First-principles data

crystal	system	theory	remark	result
reconstructed a-InGaZnO4 surface with OH, further modified with 5.2 HF per nm²	recoil ejection of F from the surface, F recoil perpendicular to and away from the surface, site 0.69 Å below the outermost atom, 1 F–Zn surface bond, cell area 1.16 nm², 0 K	r²SCAN molecular dynamics	not checked against measurements; the fragment may still share charge with the slab where its flight was stopped; a learned potential made the glass	minimum recoil kinetic energy needed to escape the surface 6.25 eV; minimum recoil energy for ejection over the removal energy at frozen geometry 1.03
initially bare W(110), then modified (added O: 3.5 per nm²)	recoil ejection of WO from the surface, kick along the outward normal to the group WO as a whole with ligands that it shared with its neighbours, which has 10 W-W and 2 O-W bonds to the surface and whose W lies 1.15 Å below the highest atom, 0.85 nm² cell at 0 K	r²SCAN molecular dynamics	this method missed its lab check on differences between elements' cohesive energies; the threshold for a recoil of one of its atoms alone could be quite different	threshold recoil energy (at which the W leaves as W) 11.5 eV
bare ZrN(100)	recoil ejection of Zr from the surface, kick along the outward normal to the Zr atom, which has 5 Zr-N bonds to the surface and lies 0.14 Å below the highest atom, 0.84 nm² cell at 0 K	r²SCAN molecular dynamics	not checked against measurements; the free atom's calculated spin isn't the real one's	minimum recoil kinetic energy needed to escape the surface 9.86 eV; minimum recoil energy for ejection over the removal energy at frozen geometry 1.02
rearranged form of amorphous HfO2 with F, then modified (O replaced by 2 F: 3.3 per nm²)	recoil ejection of HfF from the surface, outward momentum normal to the surface imparted to the entire HfF moiety, attached via 6 Hf–F bonds with its Hf lying 1.82 Å beneath the topmost atom, 1.19 nm² simulation cell, 0 K	r²SCAN molecular dynamics	not checked against measurements; it probably comes clear as an ion, and the cost of making it neutral is counted; may be off, as the trajectory didn't conserve energy well; a learned potential made the glass; the threshold for a recoil of one of its atoms alone could be quite different	threshold recoil energy at which the Hf leaves as HfF5 15.8 eV
N/Cu(111) at a coverage of 4.6 atoms/nm²	recoil ejection of CuN from the surface, whole-group outward normal kick of CuN (shared ligands counted), surface bonds 8 Cu-Cu + 1 Cu-N + 3 N-Cu, Cu depth 0.27 Å below the highest atom, 0.66 nm² cell at 0 K	r²SCAN molecular dynamics	this method missed its lab check on differences between elements' cohesive energies; the threshold for a recoil of one of its atoms alone could be quite different	threshold recoil energy (at which the Cu leaves as Cu) 7.80 eV
2×1 reconstructed Si0.5Ge0.5(100) surface, each dimer atom bearing one H, with O added at a density of 6.5 per square nanometre	recoil ejection of SiH from the surface, outward momentum normal to the surface imparted to the entire SiH moiety, attached via 3 Si–O bonds with its Si lying 1.21 Å beneath the topmost atom, 1.22 nm² simulation cell, 0 K	r²SCAN molecular dynamics	not checked against measurements	threshold recoil energy at which the Si leaves as SiHO 18.9 eV
AlN(0001) terminated by NH2 on 75 % and NH3 on 25 % of the top-layer Al atoms	recoil ejection of Al(NH2) from the surface, outward momentum normal to the surface imparted to the entire Al(NH2) moiety, attached via 3 Al–N bonds with its Al lying 2.42 Å beneath the topmost atom, 1.00 nm² simulation cell, 0 K	r²SCAN molecular dynamics	not checked against measurements; may be off, as the trajectory didn't conserve energy well; the threshold for a recoil of one of its atoms alone could be quite different	threshold recoil energy at which the Al leaves as Al(NH2)2 13.6 eV
initially bare cubic TaN(100), then modified (added O: 5.2 per nm²)	recoil ejection of O from the surface, kick along the outward normal to the O atom, which has 2 O-Ta bonds to the surface and is outermost, 0.77 nm² cell at 0 K	r²SCAN molecular dynamics	not checked against measurements; r2SCAN probably overstates the slab's magnetism	minimum recoil kinetic energy needed to escape the surface 8.62 eV; minimum recoil energy for ejection over the removal energy at frozen geometry 1.07
monoclinic-phase ZrO2(-111) without adsorbates	recoil ejection of O from the surface, 1.33 nm² cell at 0 K, topmost O with 2 O-Zr bonds to the surface, kick at 25° from the outward normal and a random open azimuth	r²SCAN molecular dynamics	not checked against measurements; a weaker kick sends it skimming sideways, and might free it in the end	minimum recoil kinetic energy needed to escape the surface 13.0 eV; minimum recoil energy for ejection over the removal energy at frozen geometry 1.38
hydrogen-terminated silicon (110) surface with one H on each topmost atom	recoil ejection of H from the surface, θ = 50° from the outward normal, φ random over open azimuths, highest atom H bound to the surface by 1 H-Si bond, 1.25 nm² cell, T = 0 K	r²SCAN molecular dynamics	this method missed its lab check on differences between elements' cohesive energies	minimum recoil kinetic energy needed to escape the surface 4.03 eV; minimum recoil energy for ejection over the removal energy at frozen geometry 1.15
F/Al(111) at a coverage of 14.5 atoms/nm²	recoil ejection of F from the surface, 0.83 nm² slab at 0 K, outermost F launched along the outward normal, 1 bond to substrate Al	r²SCAN molecular dynamics	this method missed its lab check on differences between elements' cohesive energies; may be off, as the trajectory didn't conserve energy well	minimum recoil kinetic energy needed to escape the surface 8.52 eV; minimum recoil energy for ejection over the removal energy at frozen geometry 1.21
F-bearing amorphous Al2O3, rearranged	recoil ejection of AlF from the surface, outward momentum normal to the surface imparted to the entire AlF moiety, attached via 3 Al–O bonds with its Al lying 1.40 Å beneath the topmost atom, 1.11 nm² simulation cell, 0 K	r²SCAN molecular dynamics	not checked against measurements; a learned potential made the glass; the threshold for a recoil of one of its atoms alone could be quite different	minimum recoil kinetic energy needed to escape the surface 17.8 eV; minimum recoil energy for ejection over the removal energy at frozen geometry 1.64